| Crystal | Space group | System | Functional | Result |
|---|---|---|---|---|
| magnesium beryllium tin phosphide MgBeSn₂P₄ | I-4 | point defect Mgᵢ | r2SCAN, against HSE06's band edges | defect's donor level, below the conduction-band bottom 0.57 eV; defect's deepest level, from the nearer band edge 0.57 eV |
| PdCuZn3 | Pnma | (001) surface | r2SCAN | surface energy 1.39 J/m² |